DFT results

the aqueous cleavage of the Si-O bond of SiF3-OSi(OSiH3)3 (a cluster model of SiO2) by H3PO4, 3 further explicit waters, etchant at 1 mol/L, associative path by PBE0-D3(BJ)/SMD//B3LYP-D4 (remark: this method missed its lab check) → Gibbs energy barrier at 25 °C (largest rise from the reactants or any minimum reached first) 48.6 kJ/mol, log10 of the Eyring rate per bond in s⁻¹ (25 °C, 1 mol/L of etchant) 4.3
Si-H bond cleavage in Si(SiH₃)(OH)₂-H (Si cluster model) by aqueous F⁻, with 3 extra explicit water molecules and 1 M etchant, via an associative route other than the lowest route identified by r2SCAN-D4/SMD//B3LYP-D4 (remark: this method missed its lab check) → Gibbs energy barrier at 25 °C (largest rise from the reactants or any minimum reached first) 42.5 kJ/mol
aqueous cleavage of the Si-Cl bond of Si(OSiH3)2(OH)-Cl (a cluster model of SiO2 with leftover Cl) by F⁻, 3 additional explicit water molecules, 1 M etchant, direct pathway without an adduct, not the lowest path found by PBE0-D3(BJ)/SMD//B3LYP-D4 (remark: this method missed its lab check) → Gibbs energy barrier at 25 °C (largest rise from the reactants or any minimum reached first) 45.2 kJ/mol
aqueous oxidation of the Si-C bond of Si(OH)3-CH2SiH3 (a cluster model of SiC or SiCO) by H2SO5, +3 explicit H2O, [preassociated etchant] = 1 M, stepwise oxidation by ωB97M-V/SMD//B3LYP-D4 (remark: this method missed its lab check; probably too high, as this functional overestimates saddles with a long O-O bond) → Gibbs energy barrier at 25 °C (largest rise from the reactants or any minimum reached first) 148.5 kJ/mol, log10 of the Eyring rate per bond in s⁻¹ (25 °C, 1 mol/L of preassociated etchant) -13.2
the aqueous cleavage of the Si-H bond of Si(SiH3)F2-H (a cluster model of silicon) by HF, 3 further explicit waters, etchant at 1 mol/L, associative path by PBE0-D3(BJ)/SMD//B3LYP-D4 (remark: this method missed its lab check) → Gibbs energy barrier at 25 °C (largest rise from the reactants or any minimum reached first) 45.9 kJ/mol, log10 of the Eyring rate per bond in s⁻¹ (25 °C, 1 mol/L of etchant) 4.8
Ge–Ge bond cleavage in the SiGe cluster model GeH(SiH₃)₂-GeH₃ by HF₂⁻ in aqueous solution, 3 additional explicit water molecules, 1 M etchant, direct pathway without an adduct, not the lowest path found by ωB97M-V/SMD//B3LYP-D4 (remark: this method missed its lab check; ωB97M-V's barriers for Ge and SiGe are far above those from measured etch rates) → Gibbs energy barrier at 25 °C (largest rise from the reactants or any minimum reached first) 167.6 kJ/mol
H₃PO₄-assisted aqueous reaction of H2O with the ring cluster Si(NH₂)₂NH(SiH₂NH) (a model of silicon nitride) that breaks the Si–N bond of Si(NH₂)₂-NH, 3 additional explicit water molecules, 1 M etchant, associative mechanism, second alternative to the lowest pathway found by PBE0-D3(BJ)/SMD//B3LYP-D4 (remark: this method missed its lab check; ωB97M-V's Si-N barriers are far below those from measured etch rates) → Gibbs energy barrier at 25 °C (largest rise from the reactants or any minimum reached first) 31.4 kJ/mol
aqueous cleavage of the Al-N bond of Al(OH)2(H2O)-NHAl(OH)2(H2O) (a cluster model of AlN) by NH2OH (by its O), extra explicit waters: 3, etchant: 1 M, path: new group binds to the metal first by ωB97M-V/SMD//B3LYP-D4 (remark: this method missed its lab check; the metal has fewer neighbors than in many solids, so may react far more easily than its film; the metal may hold too few waters; ωB97M-V's barriers on metals are below measured ones; forms with a further bridge, which can be much lower, were left out) → Gibbs energy barrier at 25 °C (largest rise from the reactants or any minimum reached first) 55.6 kJ/mol, log10 of the Eyring rate per bond in s⁻¹ (25 °C, 1 mol/L of etchant) 3.0
wet-etch step in which aqueous HF₂⁻ breaks the Si-Ge bond of the SiGe cluster model Si(OH)₃-GeH₃, 3 extra explicit H2O, [etchant] = 1 M, associative pathway by r2SCAN-D4/SMD//B3LYP-D4 (remark: this method missed its lab check; ωB97M-V's barriers for Ge and SiGe are far above those from measured etch rates) → Gibbs energy barrier at 25 °C (largest rise from the reactants or any minimum reached first) 37.7 kJ/mol, log10 of the Eyring rate per bond in s⁻¹ (25 °C, 1 mol/L of etchant) 6.2
breaking of the Si–O linkage by the HF₂⁻ ion in water for phosphosilicate glass modeled as the SiF₃-OPO(OH)₂ cluster, 3 extra explicit H2O, [etchant] = 1 M, associative pathway by PBE0-D3(BJ)/SMD//B3LYP-D4 (remark: this method missed its lab check) → Gibbs energy barrier at 25 °C (largest rise from the reactants or any minimum reached first) 31.4 kJ/mol, log10 of the Eyring rate per bond in s⁻¹ (25 °C, 1 mol/L of etchant) 7.3
the aqueous oxidation of the Ge-Sn bond of GeH2(OH)-SnH3 (a cluster model of GeSn) by HO2⁻, 3 further explicit waters, etchant at 1 mol/L, one-step oxidation by ωB97M-V/C-PCM//B3LYP-D4 (remark: this method missed its lab check) → Gibbs energy barrier at 25 °C (largest rise from the reactants or any minimum reached first) 47.8 kJ/mol, log10 of the Eyring rate per bond in s⁻¹ (25 °C, 1 mol/L of etchant) 4.4
rupture of the Si–N linkage of Si(NHSiH₃)₂(OH)-NHSiH₃, a molecular model of silicon nitride, by HF together with HCl in aqueous medium, 3 extra explicit H2O, [preassociated etchant] = 1 M, associative alternative to the lowest-energy path found by r2SCAN-D4/SMD//B3LYP-D4 (remark: this method missed its lab check; ωB97M-V's Si-N barriers are far below those from measured etch rates) → Gibbs energy barrier at 25 °C (largest rise from the reactants or any minimum reached first) 31.8 kJ/mol
V–O hydrolysis (cluster: VO(OH)₂-OVO(OH)₂, model for: V₂O₅, reagent and solvent: water), model with 3 extra explicit waters, bond hydrolysis in pure water by PBE0-D3(BJ)/SMD//B3LYP-D4 (remark: this method missed its lab check; the metal has fewer neighbors than in many solids, so may react far more easily than its film; the metal may hold too few waters; ωB97M-V's barriers on metals are below measured ones; forms with a further bridge, which can be much lower, were left out) → Gibbs energy barrier at 25 °C (largest rise from the reactants or any minimum reached first) 64.1 kJ/mol, log10 of the Eyring rate per bond in s⁻¹ (25 °C, in pure water) 1.6
aqueous cleavage of the Si-N bond of Si(OH)2-NH in the ring Si(OH)2NH(SiH2NH)3 (a cluster model of silicon nitride) by water, associative mechanism, in pure water, 3 extra water molecules treated explicitly by LC-ωPBE-D3(BJ)/SMD//B3LYP-D4 (remark: this method missed its lab check; a lower path may exist; ωB97M-V's Si-N barriers are far below those from measured etch rates) → Gibbs energy barrier at 25 °C (largest rise from the reactants or any minimum reached first) 82.5 kJ/mol, log10 of the Eyring rate per bond in s⁻¹ (25 °C, in pure water) -1.7
aqueous cleavage of the Si-O bond of Si(CH2NH2)(OH)2-OSiH3 (a cluster model of a low-k film or a silane's monolayer) by HF, 3 extra explicit H2O, [etchant] = 1 M, associative pathway by r2SCAN-D4/SMD//B3LYP-D4 (remark: this method missed its lab check) → Gibbs energy barrier at 25 °C (largest rise from the reactants or any minimum reached first) 48.2 kJ/mol, log10 of the Eyring rate per bond in s⁻¹ (25 °C, 1 mol/L of etchant) 4.4
Si-Si bond oxidation by peracetic acid in water (Si cluster model Si(SiH₃)₂(OH)-SiH₃), 1 M etchant plus 3 more explicit water molecules, one-step oxidation channel, not the lowest channel identified by LC-ωPBE-D3(BJ)/SMD//B3LYP-D4 (remark: this method missed its lab check) → Gibbs energy barrier at 25 °C (largest rise from the reactants or any minimum reached first) 114.5 kJ/mol